Simulation summary

cubic indium(III) phosphide (F-43m), Na replacing In, q = -2, without phonon-carrier scattering by r2SCAN + T-matrix and Boltzmann transport (remark: this method missed its lab check on dopants that give free carriers; the defect's scattering is probably a little low) -> kL (300 K, defect conc. 1e17 cm⁻³) 63.6 W m-1 K-1, kL (300 K, defect conc. 1e18 cm⁻³) 59.0 W m-1 K-1, lattice thermal conductivity κl (300 K, 1e19 defects/cm³) 40.4 W m-1 K-1, κph (T = 300 K, N_def = 1 × 10²⁰ cm⁻³) 19.3 W m-1 K-1, phonon thermal conductivity at 300 K and a defect density of 1 × 10²¹ cm⁻³ 7.37 W m-1 K-1
rutile stannic oxide (P4_2/mnm), vanadium replacing Sn, charge state +1, free-carrier scattering neglected, defect concentration 1 × 10²⁰ cm⁻³, directionally averaged by HSE06 (partly with r2SCAN force constants) + T-matrix and Boltzmann transport (remark: the same calculation in r2SCAN missed its lab check on dopants that give free carriers; the defect's scattering is probably a little low; the change in the bonds probably reaches beyond the atoms calculated; rough, as an atom is too loosely held to be harmonic) -> phonon thermal conductivity at 300 K with mean free paths limited to 20 nm by boundary scattering 10.4 W m-1 K-1, phonon thermal conductivity at 300 K with mean free paths limited to 100 nm by boundary scattering 18.6 W m-1 K-1, phonon thermal conductivity at 300 K with mean free paths limited to 1000 nm by boundary scattering 28.7 W m-1 K-1
bixbyite indium(III) oxide, Hf replacing In, In(C2) site, q = +1, without phonon-carrier scattering, n_def = 1e20 cm⁻³ by PBEsol (partly with r2SCAN force constants) + T-matrix and Boltzmann transport (remark: the same calculation in r2SCAN missed its lab check on dopants that give free carriers) -> phonon thermal conductivity at 300 K with the defect's mass mismatch but unchanged force constants 12.2 W m-1 K-1
magnesia (Fm-3m), Hf replacing Mg, net charge +2 per defect, number density 1 x 10^20/cm^3, scattering by free charge carriers excluded by PBEsol (partly with r2SCAN force constants) + T-matrix and Boltzmann transport (remark: the same calculation in r2SCAN missed its lab check on dopants that give free carriers; the defect's scattering is probably a little low) -> phonon thermal conductivity at 300 K with mean free paths limited to 20 nm by boundary scattering 15.7 W m-1 K-1, phonon thermal conductivity at 300 K with mean free paths limited to 100 nm by boundary scattering 23.1 W m-1 K-1, phonon thermal conductivity at 300 K with mean free paths limited to 1000 nm by boundary scattering 29.1 W m-1 K-1
corundum (aluminum oxide), Ca replacing Al, direction-averaged, defect charge -1, carrier-phonon scattering not included by PBEsol (partly with r2SCAN force constants) + T-matrix and Boltzmann transport (remark: the same calculation in r2SCAN missed its lab check on dopants that give free carriers; the defect's scattering is probably a little low) -> kL (300 K, defect conc. 1e17 cm⁻³) 36.4 W m-1 K-1, kL (300 K, defect conc. 1e18 cm⁻³) 36.3 W m-1 K-1, lattice thermal conductivity κl (300 K, 1e19 defects/cm³) 35.3 W m-1 K-1, κph (T = 300 K, N_def = 1 × 10²⁰ cm⁻³) 29.6 W m-1 K-1, phonon thermal conductivity at 300 K and a defect density of 1 × 10²¹ cm⁻³ 17.1 W m-1 K-1
3C-silicon carbide, Al replacing C, +3 charge state with 2 unpaired spins, aluminum displaced to an interstitial-like position next to its vacated site, excluding scattering by free carriers by r2SCAN + T-matrix and Boltzmann transport (remark: this method missed its lab check on dopants that give free carriers; the defect's scattering is probably a little low; leaves out scattering by the defect's spin or reorientation; may not be converged in the phonon mesh) -> kL (300 K, defect conc. 1e17 cm⁻³) 502 W m-1 K-1, kL (300 K, defect conc. 1e18 cm⁻³) 475 W m-1 K-1, lattice thermal conductivity κl (300 K, 1e19 defects/cm³) 356 W m-1 K-1, κph (T = 300 K, N_def = 1 × 10²⁰ cm⁻³) 178 W m-1 K-1
β-silicon nitride, C replacing Si, q = -2, C relaxed off-site, no electron–phonon scattering, defect density 1e20 cm⁻³ by PBEsol (partly with r2SCAN force constants) + T-matrix and Boltzmann transport (remark: the same calculation in r2SCAN missed its lab check on dopants that give free carriers; the defect's scattering is probably a little low; this method makes the pure crystal's conductivity far too high) -> 300 K lattice thermal conductivity k⊥c 71.9 W m-1 K-1, phonon thermal conductivity parallel to the c-axis at T = 300 K 130 W m-1 K-1
silicon-I, Mg interstitial, q = +2, without phonon-carrier scattering by HSE06 (partly with r2SCAN force constants) + T-matrix and Boltzmann transport (remark: the same calculation in r2SCAN missed its lab check on dopants that give free carriers) -> kL (300 K, defect conc. 1e17 cm⁻³) 174 W m-1 K-1, kL (300 K, defect conc. 1e18 cm⁻³) 173 W m-1 K-1, lattice thermal conductivity κl (300 K, 1e19 defects/cm³) 164 W m-1 K-1, κph (T = 300 K, N_def = 1 × 10²⁰ cm⁻³) 122 W m-1 K-1, phonon thermal conductivity at 300 K and a defect density of 1 × 10²¹ cm⁻³ 61.9 W m-1 K-1